Relaxed structures from a DFT study of the reaction O-H* + Sb(OEt)3 → O-Sb(OEt)2* + EtOH (first ligand exchange) on hydroxylated monoclinic HfO2(-111), with 2.3 terminal OH and 2.3 bridging OH per nm²

They can include metastable forms and reference structures, such as a clean host or a free molecule. Learned potentials proposed many of the starting structures, and made any amorphous part.

A slab (C4H21Hf36O80Sb), relaxed in r2SCAN+rVV10 with the first 45 atoms held:
142
Lattice="11.8704 0 0 -4.9449 11.0328 0 0 0 30" pbc="T T F"
H 5.751 0.775 6.004
H 0.148 4.439 6
H 6.411 8.122 6.001
O 6.536 0.742 6.556
O 0.933 4.409 6.553
O 7.196 8.091 6.554
H 7.313 2.317 6.789
H 1.708 5.995 6.787
H -3.897 9.674 6.787
O 7.827 3.063 7.194
O 2.221 6.74 7.193
O -3.384 10.418 7.194
O 10.59 0.437 7.717
O 4.985 4.115 7.717
O -0.62 7.793 7.717
O 4.18 0.523 7.891
O -1.425 4.201 7.891
O 4.84 7.878 7.891
O 1.743 1.992 8.309
Hf 9.5 2.307 8.263
O 8.008 5.67 8.308
Hf 3.895 5.984 8.263
O 2.403 9.348 8.307
Hf -1.71 9.662 8.263
Hf 6.26 0.164 8.485
O 8.253 0.694 8.528
Hf 3.756 2.563 8.468
Hf 0.655 3.841 8.484
O 2.648 4.372 8.528
Hf -1.849 6.241 8.467
Hf 6.92 7.519 8.484
O -2.957 8.05 8.527
Hf 4.416 9.918 8.467
Hf 0.508 0.409 8.787
Hf 6.774 4.087 8.787
Hf 1.168 7.764 8.787
O 5.817 2.115 9.188
O 0.213 5.793 9.187
O 6.478 9.47 9.187
O -0.555 2.245 9.378
O 5.71 5.923 9.378
O 0.105 9.6 9.378
O 8.502 3.201 9.729
O 2.897 6.879 9.728
O -2.708 10.556 9.728
O 3.698 2.757 10.434
O -1.909 6.442 10.432
O 4.358 10.121 10.434
O 6.609 0.148 10.796
O 1.01 3.82 10.784
O 7.273 7.502 10.788
O 0.206 0.298 10.938
O 6.472 3.977 10.937
O 0.864 7.66 10.942
Hf 5.494 1.974 11.295
Hf -0.109 5.651 11.286
Hf 6.149 9.333 11.292
Hf -0.268 2.273 11.542
Hf 5.996 5.953 11.546
O 4.226 0.411 11.632
O -1.381 4.088 11.607
O 4.887 7.768 11.619
Hf 0.387 9.636 11.595
O 9.624 1.679 11.677
Hf 8.513 3.491 11.75
O 4.021 5.362 11.67
Hf 2.902 7.179 11.748
O -1.587 9.031 11.683
Hf -2.689 10.846 11.755
Hf 8.357 0.118 11.986
Hf 2.759 3.802 11.975
Hf -2.851 7.469 11.98
O 1.775 1.783 12.359
O 8.037 5.467 12.356
O 2.43 9.155 12.357
O 7.232 1.952 12.513
O 1.63 5.637 12.489
O -3.973 9.31 12.5
O 4.563 3.012 12.84
O -1.056 6.67 12.831
O 5.208 10.355 12.844
O -0.282 2.541 13.569
O 5.99 6.207 13.581
O 0.359 9.869 13.632
O 8.808 3.521 13.923
O 3.203 7.193 13.914
O -2.383 10.857 13.969
O 2.426 3.687 14.053
O -3.179 7.331 14.08
O 3.091 11.022 14.083
Hf 1.469 1.682 14.496
Hf 7.745 5.354 14.504
Hf 2.113 9.035 14.505
O 0.002 5.047 14.735
O 6.265 8.744 14.744
O 5.596 1.403 14.815
Hf 7.594 1.926 14.814
Hf 4.497 3.24 14.795
Hf 1.994 5.6 14.803
Hf -1.091 6.848 14.785
Hf -3.629 9.288 14.776
Hf 5.15 10.564 14.804
O 0.232 0.1 14.967
Hf -1.256 3.453 15.039
O 6.52 3.779 15.011
Hf 4.998 7.151 15.03
O 0.91 7.426 15.014
Hf -0.61 10.87 15.189
O 9.671 1.565 15.41
O 4.064 5.258 15.42
O -1.528 8.836 15.435
O 3.247 1.744 15.5
O -2.336 5.332 15.576
O 3.936 9.01 15.562
O 0.423 2.701 16.1
O 6.692 6.399 16.109
O 1.185 10.059 16.091
H 0.943 3.454 16.492
H 7.199 7.125 16.523
H 1.702 10.796 16.504
O 1.709 4.983 16.727
O 7.361 1.352 16.761
O -3.776 8.89 16.752
H 8.182 1.318 17.258
H 2.503 4.944 17.267
O -1.273 10.686 17.27
H 4.997 2.179 17.509
Sb -2.139 8.839 17.79
H 1.233 0.329 18.141
H 3.313 2.185 18.122
C 4.325 1.816 18.291
C 4.351 0.306 18.378
H 0.439 10.976 18.398
H 6.917 10.356 18.885
C -3.965 10.802 19.051
H 4.698 2.216 19.236
O -3.017 9.763 19.294
H -1.098 11.017 19.29
H 0.208 1.488 20.087
C 0.949 0.701 20.243
H 1.922 1.174 20.391
H 0.693 0.155 21.152

A slab (C4H21Hf36O80Sb), relaxed in r2SCAN+rVV10 with the first 45 atoms held:
142
Lattice="11.8704 0 0 -4.9449 11.0328 0 0 0 30" pbc="T T F"
H 5.751 0.775 6.004
H 0.148 4.439 6
H 6.411 8.122 6.001
O 6.536 0.742 6.556
O 0.933 4.409 6.553
O 7.196 8.091 6.554
H 7.313 2.317 6.789
H 1.708 5.995 6.787
H -3.897 9.674 6.787
O 7.827 3.063 7.194
O 2.221 6.74 7.193
O -3.384 10.418 7.194
O 10.59 0.437 7.717
O 4.985 4.115 7.717
O -0.62 7.793 7.717
O 4.18 0.523 7.891
O -1.425 4.201 7.891
O 4.84 7.878 7.891
O 1.743 1.992 8.309
Hf 9.5 2.307 8.263
O 8.008 5.67 8.308
Hf 3.895 5.984 8.263
O 2.403 9.348 8.307
Hf -1.71 9.662 8.263
Hf 6.26 0.164 8.485
O 8.253 0.694 8.528
Hf 3.756 2.563 8.468
Hf 0.655 3.841 8.484
O 2.648 4.372 8.528
Hf -1.849 6.241 8.467
Hf 6.92 7.519 8.484
O -2.957 8.05 8.527
Hf 4.416 9.918 8.467
Hf 0.508 0.409 8.787
Hf 6.774 4.087 8.787
Hf 1.168 7.764 8.787
O 5.817 2.116 9.188
O 0.213 5.793 9.187
O 6.478 9.47 9.187
O -0.556 2.245 9.378
O 5.71 5.923 9.378
O 0.104 9.6 9.378
O 8.502 3.201 9.728
O 2.897 6.879 9.728
O -2.708 10.556 9.728
O 3.696 2.755 10.433
O -1.91 6.44 10.431
O 4.359 10.122 10.434
O 6.609 0.147 10.795
O 1.009 3.818 10.784
O 7.273 7.503 10.789
O 0.207 0.298 10.938
O 6.471 3.976 10.936
O 0.864 7.66 10.942
Hf 5.494 1.974 11.294
Hf -0.11 5.651 11.286
Hf 6.15 9.335 11.294
Hf -0.268 2.272 11.545
Hf 5.996 5.953 11.545
O 4.227 0.411 11.634
O -1.379 4.087 11.613
O 4.887 7.769 11.62
Hf 0.387 9.634 11.592
O 9.624 1.679 11.676
O 4.02 5.362 11.669
Hf 2.903 7.179 11.748
O -1.588 9.032 11.683
Hf 8.513 3.49 11.75
Hf -2.689 10.847 11.755
Hf 8.357 0.118 11.987
Hf 2.758 3.802 11.974
Hf -2.851 7.469 11.98
O 1.774 1.784 12.362
O 8.036 5.465 12.355
O 2.431 9.156 12.356
O 7.232 1.952 12.51
O 1.63 5.637 12.488
O -3.971 9.312 12.504
O 4.561 3.014 12.835
O -1.056 6.671 12.829
O 5.209 10.358 12.844
O -0.282 2.531 13.575
O 5.987 6.203 13.58
O 0.356 9.858 13.629
O 8.806 3.518 13.923
O 3.202 7.195 13.913
O -2.382 10.866 13.973
O 2.425 3.685 14.051
O -3.184 7.326 14.076
O 3.09 11.021 14.084
Hf 1.474 1.685 14.506
Hf 7.744 5.354 14.503
Hf 2.114 9.035 14.506
O 0 5.043 14.729
O 6.265 8.744 14.74
O 5.591 1.401 14.799
Hf 7.587 1.925 14.816
Hf 4.498 3.245 14.79
Hf 1.99 5.601 14.802
Hf -1.094 6.846 14.784
Hf -3.628 9.285 14.779
Hf 5.152 10.565 14.806
O 0.236 0.098 14.981
Hf -1.258 3.449 15.039
O 6.518 3.779 15.01
Hf 4.998 7.151 15.028
O 0.909 7.424 15.014
Hf -0.612 10.864 15.177
O 9.664 1.563 15.419
O 4.061 5.259 15.419
O -1.532 8.825 15.423
O 3.254 1.761 15.529
O -2.337 5.329 15.576
O 3.937 9.011 15.563
O 0.421 2.702 16.104
O 6.69 6.398 16.106
O 1.18 10.06 16.089
H 0.94 3.455 16.497
H 7.2 7.126 16.514
H 1.687 10.8 16.507
O 1.702 4.99 16.726
O -3.791 8.846 16.748
O 7.331 1.367 16.763
O -1.351 10.661 17.204
H 8.142 1.338 17.278
H 2.493 4.956 17.27
H 4.622 1.342 17.648
Sb -2.166 8.835 17.805
H 1.037 0.285 18.139
C 4.064 0.577 18.194
H 3.194 1.052 18.651
H 0.837 10.435 18.745
H 6.837 10.151 18.83
C -4.112 10.71 19.033
C 0.016 10.968 19.227
O -3.045 9.797 19.283
H 5.388 0.713 19.863
H -0.541 10.283 19.869
H -0.164 1.265 20.087
C 0.658 0.564 20.245
H 1.566 1.139 20.44
H -4.504 10.997 21.13

A slab (C4H21Hf36O80Sb), relaxed in r2SCAN+rVV10 with the first 45 atoms held:
142
Lattice="11.8704 0 0 -4.9449 11.0328 0 0 0 30" pbc="T T F"
H 5.751 0.775 6.004
H 0.148 4.439 6
H 6.411 8.122 6.001
O 6.536 0.742 6.556
O 0.933 4.409 6.553
O 7.196 8.091 6.554
H 7.313 2.317 6.789
H 1.708 5.995 6.787
H -3.897 9.674 6.787
O 7.827 3.063 7.194
O 2.221 6.74 7.193
O -3.384 10.418 7.194
O 10.59 0.437 7.717
O 4.985 4.115 7.717
O -0.62 7.793 7.717
O 4.18 0.523 7.891
O -1.425 4.201 7.891
O 4.84 7.878 7.891
O 1.743 1.992 8.309
Hf 9.5 2.307 8.263
O 8.008 5.67 8.308
Hf 3.895 5.984 8.263
O 2.403 9.348 8.307
Hf -1.71 9.662 8.263
Hf 6.26 0.164 8.485
O 8.253 0.694 8.528
Hf 3.756 2.563 8.468
Hf 0.655 3.841 8.484
O 2.648 4.372 8.528
Hf -1.849 6.241 8.467
Hf 6.92 7.519 8.484
O -2.957 8.05 8.527
Hf 4.416 9.918 8.467
Hf 0.508 0.409 8.787
Hf 6.774 4.087 8.787
Hf 1.168 7.764 8.787
O 5.817 2.116 9.188
O 0.213 5.793 9.187
O 6.478 9.47 9.187
O -0.556 2.245 9.378
O 5.71 5.923 9.378
O 0.104 9.6 9.378
O 8.502 3.201 9.728
O 2.897 6.879 9.728
O -2.708 10.556 9.728
O 3.698 2.77 10.432
O -1.904 6.457 10.437
O 4.36 10.117 10.431
O 6.614 0.143 10.783
O 1.01 3.83 10.788
O 7.275 7.501 10.792
O 0.204 0.298 10.939
O 6.472 3.983 10.941
O 0.865 7.654 10.939
Hf 5.491 1.975 11.29
Hf -0.117 5.66 11.297
Hf 6.16 9.326 11.29
Hf -0.265 2.278 11.543
Hf 0.39 9.631 11.545
O 4.222 0.411 11.607
O -1.381 4.091 11.605
Hf 5.997 5.962 11.578
O 4.884 7.767 11.615
O 9.63 1.679 11.683
Hf 8.511 3.497 11.744
O 4.023 5.358 11.691
O -1.583 9.035 11.688
Hf 2.912 7.168 11.751
Hf -2.702 10.843 11.756
Hf 8.361 0.119 11.972
Hf 2.755 3.797 11.982
Hf -2.855 7.479 12.004
O 8.043 5.476 12.349
O 1.773 1.791 12.351
O 2.433 9.138 12.356
O 7.235 1.958 12.492
O 1.635 5.636 12.51
O -3.979 9.301 12.508
O 4.551 2.997 12.834
O 5.208 10.334 12.838
O -1.062 6.673 12.856
O -0.27 2.559 13.569
O 6.005 6.251 13.611
O 0.396 9.916 13.571
O 8.805 3.524 13.911
O -2.397 10.883 13.931
O 3.228 7.196 13.957
O 8.033 0.005 14.054
O 2.427 3.655 14.077
O -3.186 7.334 14.119
Hf 1.478 1.684 14.503
Hf 7.747 5.355 14.488
Hf 2.122 9.044 14.496
O 5.608 1.375 14.746
Hf 7.596 1.924 14.792
Hf 4.499 3.185 14.793
O 0.015 5.067 14.764
Hf 2.004 5.594 14.813
Hf -1.102 6.884 14.818
Hf 5.163 10.601 14.784
O 0.231 0.122 14.924
O 6.276 8.761 14.883
Hf -3.587 9.296 14.866
Hf -1.25 3.474 15.034
O 6.521 3.749 15.027
O 0.921 7.444 14.996
Hf -0.598 10.813 15.048
Hf 4.98 7.216 15.112
O -1.491 8.896 15.34
O 9.667 1.576 15.411
O 4.098 5.172 15.406
O 3.905 9.097 15.531
O 3.269 1.661 15.576
O -2.33 5.315 15.58
O 0.419 2.707 16.105
O 6.726 6.259 16.101
O 1.093 10.063 16.107
H 0.938 3.447 16.509
H 1.607 10.821 16.492
O 7.329 1.344 16.739
O 1.729 5.033 16.754
O -3.642 9.192 16.84
H 8.151 1.28 17.233
H 2.549 4.977 17.251
O 4.583 7.051 17.317
H 7.402 9.091 17.319
Sb 5.915 5.567 17.717
H 3.585 8.753 17.797
H 8.746 6.761 17.969
C 4.101 7.958 18.335
H 2.318 6.821 18.75
O 6.89 6.777 18.906
H 4.963 8.378 18.859
C 8.323 6.648 18.973
C 3.171 7.241 19.285
H 8.591 5.652 19.355
H -3.226 8.706 19.472
H 3.689 6.437 19.818
C -3.012 7.722 19.888
H -1.928 7.623 19.981
H 2.799 7.941 20.035
H 8.414 7.641 20.88

A slab (C6H27Hf36O81Sb), relaxed in r2SCAN+rVV10 with the first 45 atoms held:
151
Lattice="11.8704 0 0 -4.9449 11.0328 0 0 0 30" pbc="T T F"
H 5.751 0.775 6.004
H 0.148 4.439 6
H 6.411 8.122 6.001
O 6.536 0.742 6.556
O 0.933 4.409 6.553
O 7.196 8.091 6.554
H 7.313 2.317 6.789
H 1.708 5.995 6.787
H -3.897 9.674 6.787
O 7.827 3.063 7.194
O 2.221 6.74 7.193
O -3.384 10.418 7.194
O 10.59 0.437 7.717
O 4.985 4.115 7.717
O -0.62 7.793 7.717
O 4.18 0.523 7.891
O -1.425 4.201 7.891
O 4.84 7.878 7.891
O 1.743 1.992 8.309
Hf 9.5 2.307 8.263
O 8.008 5.67 8.308
Hf 3.895 5.984 8.263
O 2.403 9.348 8.307
Hf -1.71 9.662 8.263
Hf 6.26 0.164 8.485
O 8.253 0.694 8.528
Hf 3.756 2.563 8.468
Hf 0.655 3.841 8.484
O 2.648 4.372 8.528
Hf -1.849 6.241 8.467
Hf 6.92 7.519 8.484
O -2.957 8.05 8.527
Hf 4.416 9.918 8.467
Hf 0.508 0.409 8.787
Hf 6.774 4.087 8.787
Hf 1.168 7.764 8.787
O 5.817 2.115 9.188
O 0.213 5.793 9.187
O 6.478 9.47 9.187
O -0.555 2.245 9.378
O 5.71 5.923 9.378
O 0.105 9.6 9.378
O 8.502 3.201 9.729
O 2.897 6.879 9.728
O -2.708 10.556 9.728
O 3.697 2.766 10.434
O -1.908 6.45 10.439
O 4.367 10.12 10.434
O 6.612 0.152 10.788
O 1.003 3.831 10.788
O 7.284 7.505 10.799
O 0.208 0.297 10.94
O 6.468 3.973 10.936
O 0.863 7.657 10.946
Hf 5.489 1.977 11.293
Hf -0.126 5.667 11.314
Hf 6.16 9.327 11.296
Hf -0.27 2.281 11.538
Hf 6.002 5.956 11.541
O 4.219 0.417 11.61
O -1.386 4.086 11.614
O 4.889 7.767 11.616
Hf 0.388 9.639 11.577
O 9.623 1.677 11.671
Hf 8.508 3.49 11.749
O 4.019 5.357 11.665
Hf 2.906 7.165 11.742
O -1.582 9.039 11.698
Hf -2.694 10.854 11.75
Hf 8.363 0.117 11.975
Hf 2.75 3.802 11.979
Hf -2.826 7.458 12.014
O 1.763 1.803 12.347
O 2.448 9.148 12.331
O 8.028 5.46 12.353
O 7.226 1.944 12.515
O 1.627 5.633 12.509
O -3.961 9.308 12.522
O 4.549 3.008 12.846
O 5.221 10.361 12.845
O -1.065 6.651 12.881
O -0.287 2.539 13.575
O 5.969 6.193 13.574
O 0.418 9.94 13.594
O 8.792 3.497 13.906
O 3.205 7.196 13.907
O -2.409 10.935 13.937
O 2.414 3.679 14.073
O -3.212 7.297 14.106
O 3.102 11.014 14.073
Hf 1.461 1.701 14.496
Hf 7.726 5.342 14.501
Hf 2.143 9.029 14.453
O 6.26 8.747 14.744
O 5.586 1.398 14.787
Hf 7.582 1.914 14.791
Hf 4.492 3.233 14.803
O -0.008 5.066 14.815
Hf 1.975 5.615 14.807
Hf -3.61 9.282 14.769
Hf 5.161 10.561 14.805
Hf -1.139 6.882 14.912
O 0.246 0.096 15.019
Hf -1.277 3.458 15.037
O 6.509 3.759 15.033
Hf 5.008 7.145 15.03
O 0.919 7.466 15.014
Hf -0.645 10.872 15.112
O -1.529 8.918 15.197
O 9.653 1.569 15.432
O 4.053 5.252 15.418
O 3.243 1.732 15.563
O 9.491 5.271 15.568
O 3.928 9.014 15.564
O 0.409 2.709 16.119
O 6.678 6.391 16.1
O 1.162 10.033 16.079
H 0.932 3.457 16.5
H 7.206 7.159 16.458
H 1.664 10.829 16.461
O 7.316 1.224 16.725
O -3.825 8.642 16.695
O 1.74 5.052 16.766
H 8.149 1.163 17.203
H 2.583 4.976 17.222
O -1.042 7.282 17.218
H -3.015 8.42 17.168
H 2.054 0.315 17.343
O -1.009 10.5 17.308
H -0.684 5.287 17.589
H 8.72 5.761 17.913
Sb 0.046 8.849 17.967
C 2.838 0.055 18.056
H 3.724 2.009 18.106
C -1.052 6.151 18.144
C -2.432 5.943 18.712
H -2.509 10.331 18.73
C 3.32 1.274 18.802
H -0.325 6.334 18.944
H 2.487 1.73 19.342
H -2.742 6.814 19.288
H 9.446 5.072 19.374
H 4.098 1.012 19.523
O -1.139 8.764 19.561
H 0.266 9.855 20.669
C -0.703 9.34 20.786
H -1.428 10.106 21.084
H 0.167 7.534 21.58
C -0.588 8.273 21.855
H -1.542 7.758 21.974
H -0.308 8.714 22.814

A slab (C6H27Hf36O81Sb), relaxed in r2SCAN+rVV10 with the first 45 atoms held:
151
Lattice="11.8704 0 0 -4.9449 11.0328 0 0 0 30" pbc="T T F"
H 5.751 0.775 6.004
H 0.148 4.439 6
H 6.411 8.122 6.001
O 6.536 0.742 6.556
O 0.933 4.409 6.553
O 7.196 8.091 6.554
H 7.313 2.317 6.789
H 1.708 5.995 6.787
H -3.897 9.674 6.787
O 7.827 3.063 7.194
O 2.221 6.74 7.193
O -3.384 10.418 7.194
O 10.59 0.437 7.717
O 4.985 4.115 7.717
O -0.62 7.793 7.717
O 4.18 0.523 7.891
O -1.425 4.201 7.891
O 4.84 7.878 7.891
O 1.743 1.992 8.309
Hf 9.5 2.307 8.263
O 8.008 5.67 8.308
Hf 3.895 5.984 8.263
O 2.403 9.348 8.307
Hf -1.71 9.662 8.263
Hf 6.26 0.164 8.485
O 8.253 0.694 8.528
Hf 3.756 2.563 8.468
Hf 0.655 3.841 8.484
O 2.648 4.372 8.528
Hf -1.849 6.241 8.467
Hf 6.92 7.519 8.484
O -2.957 8.05 8.527
Hf 4.416 9.918 8.467
Hf 0.508 0.409 8.787
Hf 6.774 4.087 8.787
Hf 1.168 7.764 8.787
O 5.817 2.115 9.188
O 0.213 5.793 9.187
O 6.478 9.47 9.187
O -0.555 2.245 9.378
O 5.71 5.923 9.378
O 0.105 9.6 9.378
O 8.502 3.201 9.729
O 2.897 6.879 9.728
O -2.708 10.556 9.728
O 3.697 2.768 10.434
O -1.907 6.451 10.439
O 4.367 10.118 10.433
O 6.612 0.152 10.787
O 1.004 3.833 10.788
O 7.283 7.505 10.8
O 0.207 0.297 10.94
O 6.467 3.972 10.936
O 0.863 7.656 10.947
Hf 5.488 1.977 11.293
Hf -0.126 5.666 11.316
Hf 6.16 9.327 11.295
Hf -0.269 2.281 11.538
Hf 6.001 5.955 11.541
O 4.22 0.417 11.608
O -1.387 4.086 11.612
O 4.889 7.767 11.62
Hf 0.388 9.639 11.577
O 9.623 1.677 11.671
Hf 8.509 3.489 11.748
O 4.018 5.357 11.665
Hf 2.906 7.164 11.742
O -1.581 9.039 11.699
Hf -2.692 10.857 11.749
Hf 8.363 0.116 11.974
Hf 2.75 3.802 11.981
Hf -2.824 7.456 12.015
O 1.762 1.807 12.344
O 2.45 9.146 12.332
O 8.027 5.458 12.352
O 7.227 1.944 12.514
O 1.626 5.632 12.513
O -3.959 9.308 12.518
O 4.548 3.006 12.848
O 5.221 10.361 12.842
O -1.065 6.649 12.886
O -0.287 2.541 13.575
O 5.968 6.19 13.573
O 0.424 9.941 13.594
O 8.792 3.497 13.905
O 3.192 7.196 13.913
O -2.407 10.947 13.932
O 2.416 3.677 14.077
O -3.217 7.29 14.106
O 3.103 11.013 14.073
Hf 1.463 1.702 14.497
Hf 7.724 5.34 14.498
Hf 2.144 9.031 14.457
O 6.258 8.746 14.737
Hf -3.611 9.288 14.749
O 5.585 1.398 14.782
Hf 7.581 1.916 14.787
Hf 4.49 3.229 14.806
O -0.008 5.067 14.813
Hf 1.973 5.614 14.815
Hf 5.162 10.56 14.803
Hf -1.145 6.875 14.919
O 0.244 0.098 15.008
Hf -1.276 3.455 15.041
O 6.507 3.759 15.033
Hf 5.008 7.145 15.029
O 0.912 7.47 15.069
O -1.527 8.922 15.148
Hf -0.643 10.866 15.116
O 9.652 1.568 15.43
O 4.056 5.253 15.418
O 3.245 1.725 15.575
O 9.489 5.263 15.573
O 3.93 9.014 15.563
O 0.411 2.705 16.117
O 6.681 6.397 16.101
O 1.183 10.056 16.072
H 0.94 3.45 16.5
H 7.21 7.164 16.451
H 1.678 10.86 16.454
O 7.316 1.238 16.725
O -3.808 8.664 16.68
O 1.753 5.02 16.763
H -2.958 8.469 17.09
H 8.149 1.173 17.202
H 2.597 4.941 17.216
O -1.195 7.328 17.234
O -0.976 10.427 17.314
H 2.114 0.289 17.368
H -2.692 6.044 17.746
H -0.485 4.824 17.907
Sb 0.11 8.789 17.914
C -2.07 11.003 18.084
H 3.841 1.878 18.246
C -1.824 6.483 18.237
C -0.887 5.41 18.734
H -2.504 10.229 18.715
C 3.378 1.135 18.897
H -2.171 7.123 19.051
H -0.027 5.833 19.261
H 2.543 1.606 19.421
H -1.415 4.746 19.424
H 4.109 0.801 19.634
O -0.839 8.971 19.651
H 0.737 7.991 20.62
C -0.28 8.371 20.813
H -0.892 7.503 21.091
H 0.397 10.22 21.688
C -0.246 9.377 21.943
H -1.25 9.758 22.134
H 0.132 8.916 22.858

A slab (C6H27Hf36O81Sb), relaxed in r2SCAN+rVV10 with the first 45 atoms held:
151
Lattice="11.8704 0 0 -4.9449 11.0328 0 0 0 30" pbc="T T F"
H 5.751 0.775 6.004
H 0.148 4.439 6
H 6.411 8.122 6.001
O 6.536 0.742 6.556
O 0.933 4.409 6.553
O 7.196 8.091 6.554
H 7.313 2.317 6.789
H 1.708 5.995 6.787
H -3.897 9.674 6.787
O 7.827 3.063 7.194
O 2.221 6.74 7.193
O -3.384 10.418 7.194
O 10.59 0.437 7.717
O 4.985 4.115 7.717
O -0.62 7.793 7.717
O 4.18 0.523 7.891
O -1.425 4.201 7.891
O 4.84 7.878 7.891
O 1.743 1.992 8.309
Hf 9.5 2.307 8.263
O 8.008 5.67 8.308
Hf 3.895 5.984 8.263
O 2.403 9.348 8.307
Hf -1.71 9.662 8.263
Hf 6.26 0.164 8.485
O 8.253 0.694 8.528
Hf 3.756 2.563 8.468
Hf 0.655 3.841 8.484
O 2.648 4.372 8.528
Hf -1.849 6.241 8.467
Hf 6.92 7.519 8.484
O -2.957 8.05 8.527
Hf 4.416 9.918 8.467
Hf 0.508 0.409 8.787
Hf 6.774 4.087 8.787
Hf 1.168 7.764 8.787
O 5.817 2.115 9.188
O 0.213 5.793 9.187
O 6.478 9.47 9.187
O -0.555 2.245 9.378
O 5.71 5.923 9.378
O 0.105 9.6 9.378
O 8.502 3.201 9.729
O 2.897 6.879 9.728
O -2.708 10.556 9.728
O 3.697 2.755 10.435
O -1.91 6.445 10.432
O 4.361 10.12 10.434
O 6.609 0.151 10.793
O 1.008 3.819 10.785
O 7.274 7.502 10.788
O 0.206 0.299 10.936
O 6.471 3.974 10.938
O 0.864 7.659 10.942
Hf 5.492 1.974 11.295
Hf -0.114 5.654 11.288
Hf 6.155 9.333 11.298
Hf -0.27 2.273 11.542
Hf 5.998 5.952 11.545
O 4.224 0.413 11.636
O -1.381 4.088 11.615
O 4.89 7.767 11.624
Hf 0.389 9.638 11.589
O 9.621 1.683 11.67
O 4.02 5.357 11.664
Hf 2.906 7.172 11.743
O -1.582 9.034 11.689
Hf 8.511 3.495 11.751
Hf -2.695 10.843 11.756
Hf 8.361 0.12 11.981
Hf 2.756 3.8 11.975
Hf -2.854 7.474 11.988
O 2.44 9.151 12.342
O 1.771 1.784 12.362
O 8.036 5.468 12.357
O 7.231 1.95 12.517
O 1.631 5.635 12.489
O -3.965 9.311 12.502
O 4.56 3.012 12.843
O -1.064 6.669 12.832
O 5.215 10.373 12.839
O -0.289 2.524 13.575
O 5.977 6.178 13.579
O 0.391 9.897 13.622
O 8.8 3.517 13.92
O 3.208 7.195 13.909
O -2.397 10.876 13.974
O 2.419 3.681 14.056
O -3.19 7.322 14.085
O 3.093 11.011 14.08
Hf 1.46 1.685 14.5
Hf 7.734 5.353 14.513
Hf 2.136 9.026 14.475
O -0.004 5.049 14.729
O 6.259 8.736 14.687
O 5.592 1.395 14.803
Hf 7.592 1.916 14.806
Hf 4.498 3.245 14.797
Hf 1.987 5.604 14.795
Hf -1.111 6.854 14.788
Hf -3.618 9.266 14.842
Hf 5.162 10.558 14.802
O 0.241 0.091 15.011
Hf -1.266 3.459 15.036
O 6.519 3.765 15.029
Hf 5.012 7.15 15.029
O 0.91 7.438 14.981
Hf -0.64 10.891 15.137
O 9.661 1.566 15.415
O 4.052 5.25 15.416
O -1.515 8.844 15.373
O 3.246 1.751 15.535
O -2.342 5.321 15.578
O 3.941 9.009 15.567
O 0.416 2.718 16.099
O 6.684 6.399 16.098
O 1.177 10 16.119
H 0.929 3.471 16.494
H 7.193 7.159 16.496
H 1.663 10.783 16.513
O 7.332 1.268 16.737
O 1.69 5.042 16.736
O 7.918 8.707 16.733
H 8.151 1.224 17.239
O -1.106 10.627 17.243
H 2.492 4.99 17.264
H -3.307 8.736 17.465
H 1.597 1.081 17.622
Sb -0.369 8.763 17.78
H 4.062 1.522 17.924
C 3.602 0.595 18.272
H 2.44 9.386 18.36
C 2.124 0.768 18.523
O -2.086 8.648 18.79
H -3.255 10.87 18.886
H 4.127 0.271 19.171
H 7.025 0.671 19.237
H 1.977 1.542 19.281
H -1.572 6.696 19.349
O 0.588 9.502 19.336
H 8.592 7.121 19.447
C 2.016 9.557 19.359
C -2.268 7.504 19.627
C 2.452 10.908 19.884
H 3.543 10.97 19.926
H 2.386 8.757 20.01
H 7.005 0.035 20.89
C -2.079 7.875 21.083
H -1.066 8.242 21.252
H -2.779 8.665 21.361
H -2.256 7.011 21.727
